First-principles data

Crystal & Symmetry & Case & Functional & Result & lab value \\
\hline
Li2CdSi & P63/mmc & - & r²SCAN+rVV10 & theoretical density 3.64 g/cm3; formation energy ΔEcp relative to the most competing phases -3 meV/atom; E_coh 2.58 eV per atom; total DOS at the Fermi energy 0.08 per eV per atom & - \\
RhPd2NiNaCs2Te6 & #12 & - & r²SCAN+rVV10 & theoretical density 6.16 g/cm3; formation energy ΔEcp relative to the most competing phases 33 meV/atom; E_coh 3.55 eV per atom & - \\
ZrRa2Si2O8 & #12 & - & r2SCAN & theoretical density 5.51 g/cm3; formation energy ΔEcp relative to the most competing phases 26 meV/atom; E_coh 6.38 eV per atom & - \\
Ge3Te4 & #166 & - & r²SCAN+rVV10 & theoretical density 6.35 g/cm3; formation energy ΔEcp relative to the most competing phases 30 meV/atom; E_coh 3.20 eV per atom; total DOS at the Fermi energy 0.59 per eV per atom & - \\
Li3Ni7TiO11 & Cm & - & r2SCAN & theoretical density 5.60 g/cm3; formation energy ΔEcp relative to the most competing phases 26 meV/atom; E_coh 5.01 eV per atom; total DOS at the Fermi energy 0.19 per eV per atom & - \\
Mo2BaK2O8 & #166 & - & r²SCAN+rVV10 & theoretical density 4.11 g/cm3; formation energy ΔEcp relative to the most competing phases -7 meV/atom; E_coh 5.52 eV per atom & - \\
LiVS2 (lithium vanadium disulfide) & #157 & no spin & r²SCAN+rVV10 & theoretical density 3.43 g/cm3; E_coh 4.49 eV per atom & - \\
cubic potassium metatantalate & - & - & r2SCAN & theoretical density 7.01 g/cm3; formation energy ΔEcp relative to the most competing phases -86 meV/atom; E_coh 6.39 eV per atom & density = 7.015 g/cm³ (cubic, single crystal) \\